{"compound": "wurtzite gallium(III) nitride", "system": "Mo replacing Ga, charge +1, spin 1, about C3v symmetry, nucleus: N with 4 Ga at 1.93 to 1.96 Å, 4.49 Å from the atom with the most spin, mean of 6 alike", "method": "r2SCAN on HSE06 geometries", "remark": "in a test radical the isotropic part was over 25% off the all-electron value", "isotropic ¹⁴N hfcc [MHz]": 0.61, "axial part b of the ¹⁴N hyperfine interaction (A∥ = a_iso + 2b) [MHz]": 0.11}
{"compound": "2H-aluminum nitride", "system": "defect pair of interstitial N and Y replacing Al, charge +2, spin 1/2, about C1 symmetry, nucleus: N with 1 N at 1.19 Å, 2 Al at 1.96 to 2.00 Å and 1 Y at 2.42 Å, part of the defect, 1.19 Å from the atom with the most spin", "method": "r2SCAN on HSE06 geometries", "remark": "in a test radical the isotropic part was over 25% off the all-electron value", "isotropic ¹⁴N hfcc [MHz]": 8.68, "axial part b of the ¹⁴N hyperfine interaction (A∥ = a_iso + 2b) [MHz]": 16.5}
{"compound": "c-boron nitride", "system": "defect pair of O replacing N and C replacing B, charge -1, spin 1/2, about Cs symmetry, nucleus: N with 3 B at 1.48 to 1.49 Å, 2.32 Å from the atom with the most spin", "method": "HSE06 hybrid DFT", "isotropic ¹⁴N hfcc [MHz]": 31.9, "axial part b of the ¹⁴N hyperfine interaction (A∥ = a_iso + 2b) [MHz]": 4.60, "quadrupolar coupling constant C_Q for nitrogen-14 [MHz]": -2.62, "nuclear quadrupole coupling asymmetry η": 0.07, "spin density integrated over the atom's Voronoi cell [electrons]": 0.080, "N_s↑ − N_s↓ in the atom's PAW sphere [electrons]": 0.011}
{"compound": "beta-silicon nitride", "space_group": "P63/m", "system": "defect pair of antisite Si on the N sublattice and C replacing N, charge +1, spin 1/2, on the N site with 3 Si at a mean 1.73 Å and the N site with 3 Si at a mean 1.73 Å, about C1 symmetry, nucleus: N with 3 Si at 1.70 to 1.76 Å, 2.81 Å from the atom with the most spin", "method": "HSE06 hybrid DFT", "remark": "this charge is never the stable one", "isotropic ¹⁴N hfcc [MHz]": 13.2, "axial part b of the ¹⁴N hyperfine interaction (A∥ = a_iso + 2b) [MHz]": 5.76, "quadrupolar coupling constant C_Q for nitrogen-14 [MHz]": -1.71, "nuclear quadrupole coupling asymmetry η": 0.31, "spin density integrated over the atom's Voronoi cell [electrons]": 0.102, "N_s↑ − N_s↓ in the atom's PAW sphere [electrons]": 0.006}